DFT results

PBE predicts that Cd₆S₃SeTe₂ (P3m1, trigonal) has an a-axis length of 4.387 Å, a unit-cell parameter c of 21.55 Å, a density of 5.109 g/cm³, a mean nearest-neighbour (NN) spacing of 2.636 Å, a minimum first-shell distance around Cd of 2.564 Å and a longest Cd bond length in the first coordination shell of 2.869 Å. PBE gives V₂TiWO₈ (P2/m, monoclinic) an a-axis length of 4.692 Å, a unit-cell parameter b of 2.905 Å, a unit-cell parameter c of 9.383 Å, a density of 5.993 g/cm³, a mean nearest-neighbour (NN) spacing of 1.939 Å and a β angle of the conventional unit cell of 90.62 deg.